| compound | space group | theory | remark | frequency of the lowest Γ-point optical mode (negative values denote imaginary frequencies) [cm-1] |
|---|---|---|---|---|
| LaCuO<sub>3</sub> | Ama2, #40 | MACE-MPA-0 (machine-learned potential) | - | 97.06 |
| Ti<sub>2</sub>VPd<sub>8</sub> | C2/m, #12 | SevenNet-0 (machine-learned potential) | doubtful: it relaxed to a cell whose proportions differ from the given one's by over 8% | -54.02 |
| NbAu | P4/mmm, #123 | DFT (PBEsol) | - | 132.5 |
| LaRh2Si2N | I4/mmm | DFT (PBEsol) | - | 106.3 |
| Cr<sub>2</sub>Rh<sub>3</sub> | I4/mmm, #139 | DFT (PBEsol) | - | 113.4 |
| Nb<sub>2</sub>Ni | I4/mcm, #140 | MACE-MPA-0 (machine-learned potential) | - | 109.8 |
| CaMgPt2Al | I-4m2 | PET-OMat-S (machine-learned potential) | - | 90.71 |
| NbNi<sub>4</sub> | Imma, #74 | DFT (PBEsol) | - | 83.54 |
| BaCu<sub>2</sub>P<sub>2</sub> | P4/nmm, #129 | MACE-MPA-0 (machine-learned potential) | - | 44.21 |
| Sr<sub>2</sub>IrGe | Amm2, #38 | DFT (PBEsol) | - | 60.61 |
| ZrAu<sub>2</sub>Al<sub>2</sub> | P4/nmm, #129 | DFT (PBEsol) | - | 45.49 |
| MgCdZn<sub>3</sub>Te<sub>5</sub> | Cm, #8 | PET-OMAD-S (machine-learned potential) | - | 37.06 |